Calculated properties

Q: What does r2SCAN meta-GGA give for Cu2HgGeTe2SSe [Cm] (+1.2% axial strain in the [001] direction)?
A: The maximum distance from Ge to its first-shell neighbors is 2.607 Å and the strain averaged over the two transverse directions is -0.368 %.

Q: What does r2SCAN meta-GGA give for SnGe [C2/m] (at 6 GPa)?
A: The maximum distance from Ge to its first-shell neighbors is 2.582 Å and the change in cell volume is -8.590 %.

Task: estimate the r2SCAN meta-GGA result for orthorhombic copper germanium selenide (biaxially strained by -1% in the (001) plane).
Answer: maximum distance from Ge to its first-shell neighbors 2.499 Å and out-of-plane strain normal to (001) 1.247 %

Q: What does r2SCAN meta-GGA give for Sn2HfGeN4 [Cm] (+1% axial strain in the [010] direction)?
A: The maximum distance from Ge to its first-shell neighbors is 1.899 Å and the strain averaged over the two transverse directions is -0.154 %.

Task: estimate the r2SCAN meta-GGA result for ordered Si0.5Ge0.5 [Imm2] (biaxially strained by -2.4% in the (001) plane).
Answer: maximum distance from Ge to its first-shell neighbors 2.455 Å and out-of-plane strain normal to (001) 1.671 %

Task: estimate the r2SCAN meta-GGA result for GeSi5 [Imm2] (under an applied pressure of 4 GPa).
Answer: maximum distance from Ge to its first-shell neighbors 2.370 Å and change in cell volume -3.861 %

Task: estimate the r2SCAN meta-GGA result for BaSrPt2Ge6 [Amm2] (-1.5% axial strain in the [001] direction).
Answer: maximum distance from Ge to its first-shell neighbors 2.730 Å

Task: estimate the r2SCAN meta-GGA result for Zr3Co4Ge4 [Immm] (biaxially strained by -2.4% in the (001) plane).
Answer: maximum distance from Ge to its first-shell neighbors 2.835 Å and out-of-plane strain normal to (001) 1.539 %